First-principles data

Calculations on the CaTe(100) [Fm-3m]/Ba3In2O6(001) [I4/mmm] heterojunction with r2SCAN+rVV10 with HSE06 band edges yield a valence band discontinuity ΔEv (positive if higher in CaTe) of 2.08 eV and a conduction band discontinuity ΔEc (positive if higher in CaTe) of 1.99 eV.

With r2SCAN+rVV10 with HSE06 band edges, we obtain for P-4m2 CdZnTe2(100) [zincblende (110)] on Ia-3 La2O3(110) a valence band discontinuity ΔEv (positive if higher in CdZnTe2) of 1.60 eV and a conduction band discontinuity ΔEc (positive if higher in CdZnTe2) of -1.78 eV.

Calculations on the MoO3(100) [Pnma]/CdZnTe2(100) [P-4m2] [zincblende (110)] heterojunction with r2SCAN+rVV10 with HSE06 band edges yield a valence band discontinuity ΔEv (positive if higher in MoO3) of -3.13 eV and a conduction band discontinuity ΔEc (positive if higher in MoO3) of -1.46 eV.

Calculations on the ZnSnAs2(101) [I-42d]/ZnSnP2(101) [I-42d] heterojunction, fit 3 with r2SCAN+rVV10 (remark: not checked against measurements) yield a valence band discontinuity ΔEv (positive if higher in ZnSnAs2) of 0.38 eV and a conduction band discontinuity ΔEc (positive if higher in ZnSnAs2) of -0.63 eV.